{"formula": "P63mc 4H-SiC with 2.08% Te occupancy of the Si sublattice (1.0×10²¹ cm⁻³)", "case": "neutral dopant in a periodic supercell, hexagonal site with 4 C neighbors, undoped r2SCAN lattice parameters, 3m site symmetry, without SOC", "xc": "TASK on r2SCAN geometries", "remark": "not checked against measurements; another form is close in energy, and other methods may prefer it; the conduction band edge is ill-defined", "energy shift on doping of the lowest component of the split conduction band minimum [eV]": -1.290, "spectral weight of the lowest level formed by splitting of the conduction band edge E_c [%]": 11, "dopant-induced shift of the second-lowest CBM sublevel [eV]": -0.054, "spectral weight of the second-lowest level formed by splitting of the conduction band edge E_c [%]": 65, "doping-induced shift of the third-lowest sublevel of the split conduction band edge [eV]": 0.071, "spectral weight of the third-lowest level into which the conduction band edge splits [%]": 18}
{"formula": "Co at the Σ7 (21-30)[0001] symmetric tilt grain boundary in hcp Ru", "case": "one solute atom per 0.61 nm²", "xc": "PBEsol", "remark": "the same calculation in r2SCAN missed its lab check", "E_seg at the most favorable segregation site, relative to a substitutional site in bulk Ru (negative if bound) [eV]": -0.46}